First-principles data

With a calculation of effective masses (r2SCAN on HSE06's structure, without spin-orbit coupling), we obtain for β-TeO2 in Pbca an average hole effective mass (r2SCAN) of 1.29 m0, an electron DOS mass of 0.65 m0, an electron effective mass in the lightest direction of 0.35 m0, a maximum directional electron effective mass of 1.04 m0, a CB to CB+1 separation ΔE at the CBM k-point of 0.57 eV and a hole DOS mass of 1.33 m0.